1. α-tellurium(IV) oxide, palladium-for-tellurium substitution: r2SCAN (remark: this charge state isn't settled) distance from the Pd atom to its nearest neighbour, O (charge +4) 1.90 Å, displacement of the Pd atom from the lattice site (charge +4) 1.14 Å, distance from the Pd atom to its nearest neighbour, O (charge +3) 1.93 Å, displacement of the Pd atom from the lattice site (charge +3) 1.04 Å, distance from the Pd atom to its nearest neighbour, O (charge +1) 1.92 Å, displacement of the Pd atom from the lattice site (charge +1) 0.47 Å